Simulation summary

With hybrid DFT (HSE06), we obtain for Cu2SiO3 (Cmc21) a computed band gap of 2.92 eV.
With DFT (r2SCAN), we obtain for Cs₈Po (#87) a density of 2.31 g/cm³, an energy above competing phases of 32 meV/atom, a cohesive energy of 1.19 eV/atom and a states at Fermi level of 0.76 per eV per atom.